First-principles data

We ran r2SCAN on Sc8InGa2 [Immm] and found that its net magnetization is 0.00 Bohr magnetons per atom.
When monoclinic Mn₅Ge₃Br₁₆ [Cm] is calculated with r²SCAN+U+rVV10, the ΔE_f is -0.97 eV atom⁻¹.